{"compound": "NaGa(NH2)4 (sodium tetraamidogallate)", "space_group": "P21/c", "method": "r2SCAN+rVV10", "density of states effective mass of holes [m₀]": 9.2, "300 K effective density of valence-band states NV [per cm³]": 7e+20, "energy separation between the two highest valence bands [eV]": 0.00}
{"compound": "Ca2ZnIrO6", "space_group": "C2/m", "method": "r2SCAN meta-GGA", "minimum Ir–O interatomic distance [Å]": 1.93, "minimum Zn–O interatomic distance [Å]": 2.05, "minimum Ca–O interatomic distance [Å]": 2.30}
{"compound": "CaMn(PO4)2", "space_group": "P-3", "method": "r2SCAN+U", "ΔEf [eV/atom]": -2.55}
{"compound": "La6CrO12", "space_group": "R-3", "method": "HSE06 hybrid DFT", "calculated bandgap energy [eV]": 2.05}
{"compound": "Ni4Al", "space_group": "I4/m", "method": "r2SCAN meta-GGA", "net magnetic moment μ [μB per atom]": 0.31}
{"compound": "La2Ni3InSi4", "space_group": "P-4m2", "method": "r2SCAN meta-GGA", "ΔEf [eV/atom]": -0.69}
{"compound": "C13H11CuNO4", "space_group": "Cc", "method": "r2SCAN+rVV10", "effective mass of holes at 14° to the a-axis [m₀]": 19}
{"compound": "Hf3RhSi3", "space_group": "Cmcm", "method": "r2SCAN meta-GGA", "mean imaginary dielectric constant ε₂ due to interband transitions at wavelengths of 800 to 2500 nm": 41}
{"compound": "Na2Mn2Cl7", "space_group": "C2/m", "method": "r2SCAN+U+rVV10 shifted to the HSE06 gap", "refractive index at 589 nm in a direction 18° from the a axis": 0.28, "index of refraction at 589 nm for light polarized 28° from the c-axis": 1.62, "refractive index at 589 nm in a direction 20° from the b axis": 1.68}
{"compound": "C20H28N2O4", "space_group": "P-1", "method": "HSE06 hybrid DFT", "calculated bandgap energy [eV]": 3.55}
{"compound": "Ti6MnFe", "space_group": "I4/mmm", "method": "r2SCAN meta-GGA", "bulk elastic modulus [GPa]": 131}
{"compound": "LiAgCeCl6", "space_group": "P-31c", "method": "r2SCAN+rVV10", "V/N [Å³ per atom]": 24.4}
{"compound": "CaYCuTe2Se", "space_group": "Cmcm", "method": "r2SCAN+rVV10", "EFG tensor eigenvalue Vzz for Cu [×10²¹ V/m²]": -0.25, "EFG asymmetry parameter η at the Cu site": 0.38, "Cu quadrupolar coupling constant CQ (absolute value) [MHz]": 1.33, "highest pure quadrupole resonance frequency of copper [MHz]": 0.682, "EFG tensor eigenvalue Vzz for Te [×10²¹ V/m²]": 13.0, "EFG asymmetry parameter η at the Te site": 0.29}
{"compound": "Mg2ZrZn", "space_group": "Pmmm", "method": "r2SCAN meta-GGA", "distance between nearest magnesium atoms [Å]": 2.95, "minimum Zr–Zn interatomic distance [Å]": 2.95}
{"compound": "Pd12Au6In", "space_group": "R-3", "method": "r2SCAN meta-GGA", "Fermi-level density of states [per eV per atom]": 0.76}
{"compound": "Li8TaO6", "space_group": "P-1", "method": "r2SCAN meta-GGA", "tantalum 5d occupation number per atom": 2.8, "occupied Ta 5d band centre relative to the VBM [eV]": -5.71, "oxygen 2p occupation number per atom": 5.3, "occupied O 2p band centre relative to the VBM [eV]": -6.02}